Q: What does r2SCAN give for tetragonal GdCo2B2C (I4/mmm)?
A: The mean density of states in a window of roughly ±0.2 eV centred on EF is 0.676 states/eV per atom, the spin polarization near EF is -31.13 % and the highest spin magnetic moment among all atomic sites is 6.759 Bohr magnetons.